Computed values

a-InGaZnO$_{4}$ obtained at a quenching rate of 3 K ps⁻¹, Ga atom (bonded to 4 O at 1.81 to 1.97 Å) (the higher in coupling of 2 such), sample 2, generated by quenching, no defect introduced; DFT (r2SCAN) (remark: such values missed their lab check; a learned potential made the glass); quadrupole coupling C_Q of ⁷¹Ga 26.0 MHz; field-gradient asymmetry η 0.75